With r²SCAN+rVV10, we obtain for Cs2Ba3Ag3Au15 (R3m) a net spin moment of 0.00 μB/atom.

With r²SCAN, we obtain for hafnium palladium antimonide (HfPd5Sb2) (I4/mmm, tetragonal) a net spin moment of 0.00 μB/atom.

With r²SCAN, we obtain for sodium mercury aluminum oxide (NaHg2AlO4) (P2/c, monoclinic) a net spin moment of 0.00 μB/atom.

Calculations on zinc hafnium oxide (ZnHfO3) (R3c, rhombohedral) with r²SCAN yield a net spin moment of 0.00 μB/atom.

Calculations on TaNbIr (Cmm2) with r²SCAN yield a net spin moment of 0.00 μB/atom.

With r²SCAN+rVV10, we obtain for Ag2CdGeS4 (Pc, monoclinic) a net spin moment of 0.00 μB/atom.

Calculations on lanthanum nickel nitride (La4NiN2) (Cmcm, orthorhombic) with r²SCAN (remark: the magnetic order is undecided) yield a net spin moment of 0.07 μB/atom.

With r²SCAN, we obtain for barium yttrium oxide (Ba2Y2O5) (Pnma, orthorhombic) a net spin moment of 0.00 μB/atom.

With r²SCAN, we obtain for ordered Ba0.875Ca0.125O (Fm-3m, cubic) a net spin moment of 0.00 μB/atom.

Calculations on lithium barium magnesium silicide (Li2BaMg2Si2) (R-3m, rhombohedral) with r²SCAN+rVV10 yield a net spin moment of 0.00 μB/atom.

Calculations on ordered Hg0.25Zn0.75S (Pmn21, orthorhombic) with r²SCAN yield a net spin moment of 0.00 μB/atom.

With r²SCAN+rVV10, we obtain for SrHg4TeS4 (C2) a net spin moment of 0.00 μB/atom.

Calculations on LiTlMgGeSe4 (I-4) with r²SCAN yield a net spin moment of 0.00 μB/atom.

Calculations on Ta5W17GeSb (P4mm, tetragonal) with r²SCAN (remark: the magnetic order is undecided) yield a net spin moment of 0.01 μB/atom.

With r²SCAN+rVV10, we obtain for Na17CaMg18IrBi17 (P4mm) (remark: the magnetic order is undecided) a net spin moment of 0.02 μB/atom.

With r²SCAN, we obtain for vanadium nickel boride (VNiB3) (Pmma, orthorhombic) a net spin moment of 0.00 μB/atom.